DFT results

Q: What does optB88-vdW give for the (0001) face of FeCo4 in R-3m (4.0 Å film)?
A: The work function is 4.39 eV.

Q: What does r²SCAN+rVV10 give for Co substituting for Ir in Ca4Ir in Pm-3m (1 in 8) (remark: doubtful: it includes the strain energy of another functional's geometry)?
A: The substitution energy is 2.00 eV.